Q: What does PBE0-D3(BJ)//ωB97X-D3(BJ) give for the gas-phase dissociative electron attachment e⁻ + Ru(dmbd)(CO)3 → Ru(dmbd)(CO)2⁻ + CO (dmbd: 2,3-dimethylbutadiene) (remark: not checked against measurements)?
A: The reaction threshold energy from thermochemistry at 0 K is 0.61 eV.

Q: What does ωB97M-V//ωB97X-D3(BJ) give for the gas-phase dissociative electron attachment e⁻ + ZnH(SMe) → ZnH⁻ + SMe (remark: not checked against measurements)?
A: The reaction threshold energy from thermochemistry at 0 K is 2.53 eV.